Computed values

Compound	Space group	Method	Surface energy [J/m2]
(110)-oriented MgFe3Cr8O16 surface	P-4m2	DFT (r2SCAN)	1.5
(12-1)-oriented LaNd3Ga4O12 surface	Pm	DFT (r2SCAN)	1.3
(120)-oriented VWAsP surface	Pmn21	r2SCAN+rVV10	1.9
(110)-oriented ZrWMo surface	Imma	DFT (r2SCAN)	3.0